Calculations on Hg3WO4 [C2/c] (temperature: 600, bands: hse06, carriers: holes, doping: 19) with perturbation theory (r²SCAN+U) yield a clamped-ion permittivity ε∞ used for AMSET transport calculations of 7.2.

Calculations on Mg₃CdSb₈ [C222, #21] with perturbation theory (r²SCAN) yield a clamped-ion permittivity ε∞ used for AMSET transport calculations of 14.5.